NiPd in C2/m, monoclinic
functional: MEAM (force field)
G_Hill: 61.50 GPa
polycrystalline Young's modulus (Hill): 166.3 GPa
Poisson's ratio (Hill): 0.352
longitudinal wave speed cL in a polycrystal: 5.067 km s⁻¹
aggregate shear-wave velocity VS: 2.420 km s⁻¹
elastic Debye temperature θD: 344.1 K

Al3Ga3P5As in P3m1, trigonal
functional: GFN1-xTB (tight binding)
G_Hill: 36.58 GPa
polycrystalline Young's modulus (Hill): 92.86 GPa
second-order elastic constant C11: 121.2 GPa
second-order elastic constant C12: 46.99 GPa
second-order elastic constant C13: 31.89 GPa
second-order elastic constant C33: 139.8 GPa

LiBr in Fm-3m, on the lattice of LiCl
functional: GGA-PBEsol
G_Hill: 36.09 GPa
polycrystalline Young's modulus (Hill): 91.24 GPa
second-order elastic constant C11: 128.5 GPa
second-order elastic constant C12: 32.40 GPa
second-order elastic constant C44: 29.76 GPa
observed: unstrained LiBr (NaCl structure, Fm-3m): shear modulus 15.02 GPa (polycrystal, 298 K, Voigt-Reuss-Hill average of single-crystal constants, from single-crystal elastic constants), Young's modulus 37.67 GPa (polycrystal, 298 K, Voigt-Reuss-Hill average of single-crystal constants, from single-crystal elastic constants)

SnZrSr2O6 in Amm2, orthorhombic
functional: rigid-ion Morse (force field)
remark: doubtful
G_Hill: 97.38 GPa
polycrystalline Young's modulus (Hill): 244.9 GPa
Poisson's ratio (Hill): 0.257
longitudinal wave speed cL in a polycrystal: 7.215 km s⁻¹
aggregate shear-wave velocity VS: 4.124 km s⁻¹
elastic Debye temperature θD: 566.7 K

Zr5CN4 in R-3m, rhombohedral
functional: PET-OMAD-S (machine-learned potential)
G_Hill: 139.2 GPa
polycrystalline Young's modulus (Hill): 348.1 GPa
second-order elastic constant C11: 410.1 GPa
second-order elastic constant C12: 129.5 GPa
second-order elastic constant C13: 160.1 GPa
second-order elastic constant C33: 372.8 GPa

In8P3As5 in Amm2, orthorhombic
functional: PET-OMat-S (machine-learned potential)
G_Hill: 27.84 GPa
polycrystalline Young's modulus (Hill): 70.79 GPa
Poisson's ratio (Hill): 0.271
Vickers hardness predicted by an empirical model: 4.204 GPa
longitudinal wave speed cL in a polycrystal: 4.186 km s⁻¹
aggregate shear-wave velocity VS: 2.345 km s⁻¹

Cu3Pt in Pm-3m, cubic
functional: EAM (force field)
G_Hill: 51.70 GPa
polycrystalline Young's modulus (Hill): 140.3 GPa
second-order elastic constant C11: 196.4 GPa
second-order elastic constant C12: 146.4 GPa
second-order elastic constant C44: 83.78 GPa
Poisson's ratio (Hill): 0.357

SnGe in F-43m
functional: r²SCAN
G_Hill: 36.11 GPa
polycrystalline Young's modulus (Hill): 88.78 GPa
second-order elastic constant C11: 89.01 GPa
second-order elastic constant C12: 37.45 GPa
second-order elastic constant C44: 45.27 GPa

GaTi3 in Fm-3m, cubic
functional: PET-OMat-S (machine-learned potential)
G_Hill: 31.54 GPa
polycrystalline Young's modulus (Hill): 86.17 GPa
energy relative to the P63/mmc phase: 122.3 meV/atom
Poisson's ratio (Hill): 0.366

Mg3SSeTe in P3m1
functional: PET-OMat-S (machine-learned potential)
G_Hill: 14.64 GPa
polycrystalline Young's modulus (Hill): 39.36 GPa
second-order elastic constant C11: 62.73 GPa
second-order elastic constant C12: 33.16 GPa
second-order elastic constant C13: 28.84 GPa
second-order elastic constant C33: 71.55 GPa

CuPt-ordered In2PAs
functional: GFN1-xTB (tight binding)
G_Hill: 19.45 GPa
polycrystalline Young's modulus (Hill): 52.68 GPa
second-order elastic constant C11: 90.34 GPa
second-order elastic constant C12: 47.69 GPa
second-order elastic constant C13: 42.47 GPa
second-order elastic constant C33: 95.70 GPa

In2GaN3 in P-3m1, trigonal
functional: PET-OMAD-S (machine-learned potential)
G_Hill: 91.12 GPa
polycrystalline Young's modulus (Hill): 234.2 GPa
second-order elastic constant C11: 307.9 GPa
second-order elastic constant C12: 145.3 GPa
second-order elastic constant C13: 89.15 GPa
second-order elastic constant C33: 370.2 GPa